DFT results

trigonal yttrium oxyfluoride, N interstitial defect (N_i) | DFT (r2SCAN) | dNN(N–O) at q = +3: 1.30 Å | dNN(N–O) at q = +2: 1.38 Å
tetragonal perovskite BTO, N on the O site (N_O), substitutional on Wyckoff letter c (multiplicity 2), titanium coordination number 2, mean neighbour distance 1.99 Å | DFT (r2SCAN) (remark: the perfect host is probably unstable at 0 K) | dNN(N–O) at q = +5: 1.25 Å | displacement of N from the lattice site in charge state +5: 1.07 Å | dNN(N–O) at q = +4: 1.32 Å | displacement of N from the lattice site in charge state +4: 1.60 Å | dNN(N–O) at q = +2: 1.36 Å | displacement of N from the lattice site in charge state +2: 0.19 Å
HZO (HfZrO4) in P-1, N interstitial defect (N_i), atomically ordered alloy | hybrid DFT (HSE06) | dNN(N–O) at q = +3: 1.24 Å | dNN(N–O) at q = +2: 1.36 Å | dNN(N–O) at q = +1: 1.42 Å | dNN(N–O) at q = -1: 1.49 Å
α-gallium(III) oxide, N interstitial defect (N_i) | hybrid DFT (HSE06) | dNN(N–O) at q = +5: 1.24 Å | dNN(N–O) at q = +3: 1.40 Å | dNN(N–O) at q = 0: 1.30 Å | dNN(N–O) at q = -1: 1.40 Å